Simulation summary

underdense amorphous InGaZnO4 of density 5.24 g/cm³, O atom (bonded to 2 In and 1 Zn; 2.91 Å from the defect) at interstitial H (charge +1; as a hydroxyl; nearest metals Zn at 2.4 Å, Zn at 2.4 Å, In at 2.7 Å, In at 2.7 Å and In at 2.7 Å) / DFT (r2SCAN) (remark: such values missed their lab check; a learned potential made the glass) / oxygen-17 quadrupolar coupling C_Q: 4.20 MHz / quadrupolar asymmetry parameter ηQ: 0.39